First-principles data

1. α-cristobalite SiO2(101) with 4.9 single silanols per nm², etch step (*O)3Hf(OH) + HF(g) → (*O)3HfF + H2O(g) (HF replacing OH; Hf in place of the reacting Si atom), 1.63 nm² cell: rev-vdW-DF2//r2SCAN+rVV10 (remark: not checked against measurements) ΔE (separated reactants → separated products) -0.47 eV, reaction energy before product desorption (relative to isolated reactants) -1.14 eV, desorption energy of the gas-phase product 0.68 eV
2. gas-phase reaction CHF3 → CF2 + HF: transition-state theory on PBE0-D3(BJ) with Lindemann falloff (remark: the same calculation in ωB97M-V missed its lab check on main-group rates) log10 of the rate coefficient in s⁻¹ at 300 °C with N₂ as bath gas at 100 Pa -13.9
3. InAs (F-43m) with Si on 3.7% of the In sites (6.6×10²⁰ cm⁻³), periodic array of neutral dopants, at the undoped r2SCAN+rVV10 lattice, no spin-orbit coupling: r2SCAN meta-GGA (remark: not checked against measurements) rms electron–impurity matrix element times supercell volume at momentum transfer 0.60 Å⁻¹, 1.21 eV from the band edge 230 eV Å³
4. hydrogenated amorphous silicon carbonitride (SiCN:H) with 39% H (modelled as Si36N22C28H54), reaction Si-C + NH3 → Si-NH2 + H-C of one molecule with one Si-C bond, at one 1.85 Å bond picked as typical, with the attacked Si bonded to 1 H, 1 N and 2 C, and the leaving C to 1 H and 3 Si at angles of 106°, 110° and 116° to the bond: PBE0-D3(BJ) on r2SCAN+rVV10 geometries (remark: barely checked against measurements; the glass is a bond-switching model; other bonds change too; probably about 0.2 eV too low, to judge by coupled cluster on molecules) TS energy (relative to the isolated molecule and bare glass) 2.87 eV, energy barrier relative to the most stable pre-reaction complex at the bond 3.23 eV
5. sapphire (Al₂O₃), Cl–H defect pair (Cl(O)–Hᵢ), lowest-energy structure taken separately for each charge: r2SCAN meta-GGA (remark: not checked against measurements) Ω_rel at q = 0 16.6 Å³, strain derivative of the formation energy in charge state 0 under tensile biaxial strain in the (001) plane -514 meV/%, strain derivative of the defect formation energy for uniaxial stress along [100] (tensile strain positive), charge state 0, minimum over defect orientations -199 meV/%, dE_f/dε for uniaxial stress ∥ [100] (ε > 0 in tension, q = 0, max. over orientations) -162 meV/%
6. gas-phase dissociative electron attachment e⁻ + MeCH=NH → CH3CNH + H⁻, parent molecule: ethanimine: PBE0-D3(BJ)//ωB97X-D3(BJ) (remark: not checked against measurements) thermochemical reaction threshold ΔE(0 K) 3.31 eV
7. orthorhombic (oIII, Pca2_1) Hf₀.₂₅Zr₀.₇₅O₂ with 1.56% of its oxygen sites left vacant without charge compensation, zero pressure, single Zr₂₄Hf₈O₆₃ SQS realization, lowest switching path found with all atoms free to move independently, 32 f.u.: HSE06 on r2SCAN+rVV10 geometries (remark: not checked against measurements; a path that begins at a vacancy wasn't tried) switching barrier Eb 47.5 meV per formula unit
8. borophosphosilicate glass with three B and two P to 14 Si (modelled as Si28B6P4O75), reaction B-O + HCl → B-Cl + H-O of one molecule with one B-O bond, at one 1.35 Å bond picked for a low product, with the attacked B bonded to 3 O, and the leaving O to 1 B and 1 Si at an angle of 134° to the bond: rev-vdW-DF2 on r2SCAN+rVV10 geometries (remark: barely checked against measurements; the glass is a bond-switching model; probably about 0.2 eV too low, to judge by coupled cluster on molecules; the attacked bond doesn't fully break) TS energy (relative to the isolated molecule and bare glass) 0.89 eV, energy barrier relative to the most stable pre-reaction complex at the bond 0.80 eV
9. amorphous In-Ga-Zn oxide (In:Ga:Zn = 5:1:3), Ga atom (neighbours O at 1.82, 1.83, 1.84 and 1.88 Å; nearest metal Ga at 3.09 Å), defect-free, quenched sample 1: LAK ΔSCF on r2SCAN geometries (remark: not checked against measurements; a learned potential made the glass) ΔBE(Ga 2p) relative to the Ga mean in the defect-free film 0.33 eV
10. polar orthorhombic (Pca21) Hf0.5Zr0.5O2 with La on 12.5% of the cation sites and compensating vacancies on 3.12% of the O sites, (111) film at 0% biaxial strain, one quasi-random Hf14Zr14La4O62 cell: HSE06 on r2SCAN+rVV10 geometries (remark: not checked against measurements) calculated electronic band gap (counting any defect levels) 5.35 eV
11. bare Pt(111), HfCl4 adsorbed on a full inhibitor layer of ethanol (bound by EtOH → C2H5O* + ½ H2; 4.2 per nm²), less one molecule per cell,, 1.67 nm² cell: transition-state theory on r2SCAN+rVV10 (remark: not checked against measurements; with estimated vibrations) Arrhenius parameter Ea of molecular desorption at 250 °C 1.80 eV, log10 of the frequency factor for molecular desorption in s⁻¹ at 250 °C 17.2, base-10 logarithm of the rate constant for desorption of the intact molecule in s⁻¹ at 150 °C -4.3, base-10 logarithm of the rate constant for desorption of the intact molecule in s⁻¹ at 250 °C -0.2, base-10 logarithm of the rate constant for desorption of the intact molecule in s⁻¹ at 350 °C 2.6
12. gas-phase abstraction Mo(N(CH3)2)4 + OH → Mo(CH3NCH2)(N(CH3)2)3 + H2O: transition-state theory with Eckart tunneling on r2SCAN-D4//ωB97X-D3(BJ) (remark: not checked against measurements; in ωB97M-V at 300 °C it's limited by collisions, so only an upper bound; spin-contaminated; part of the path wasn't followed, so the barrier may be higher; overstated, as the saddle lies below the reactants) log₁₀[k∞(100 °C)/(cm³ molec⁻¹ s⁻¹)] -9.3, log₁₀[k∞(200 °C)/(cm³ molec⁻¹ s⁻¹)] -9.2, log₁₀[k∞(300 °C)/(cm³ molec⁻¹ s⁻¹)] -9.2, log₁₀[k∞(400 °C)/(cm³ molec⁻¹ s⁻¹)] -9.1
13. β-Si₃N₄, Er-on-Si substitution: r2SCAN meta-GGA (remark: the spin is unsure) unpaired electron count excluding 4f shells at charge 0 1, unpaired electron count excluding 4f shells at charge -1 0.0
14. [Sc(HO₂)(H₂O)₅]2+ cation in aqueous media, pentagonal bipyramidal, singlet, ligand bound by 1 O and 1 OH, protonated at coordinated O; ligand, in any protonation state: peroxide: B3LYP-D4/C-PCM with 12 explicit outer waters mean coordination bond length ⟨Sc–O_lig⟩ 2.020 Å, mean bond length from Sc to the ligand's OH 2.196 Å, mean scandium–oxygen distance for inner-sphere water ligands 2.206 Å, number of solute–outer water hydrogen bonds with the solute as donor 11, no. of H-bonds accepted from outer H₂O 5
15. orthorhombic antipolar polymorph of HfO₂ with Pbca symmetry, epitaxial constraint: polar phase (101), biaxial strain 0%, orientation chosen by lowest energy for this phase: r2SCAN+rVV10 effective coordination number around Hf 6.9, average bond length of Hf 2.136 Å, effective coordination number around O 3.5, average bond length of O 2.134 Å
16. gas-phase protolysis ScCp3 + HI → ScCp2I + CpH: transition-state theory with Eckart tunneling on PBE0-D3(BJ)//ωB97X-D3(BJ) (remark: the same calculation in ωB97M-V missed its lab check on rates) log₁₀[k∞(100 °C)/(cm³ molec⁻¹ s⁻¹)] -13.1, log₁₀[k∞(200 °C)/(cm³ molec⁻¹ s⁻¹)] -13.1, log₁₀[k∞(300 °C)/(cm³ molec⁻¹ s⁻¹)] -13.1, log₁₀[k∞(400 °C)/(cm³ molec⁻¹ s⁻¹)] -13.1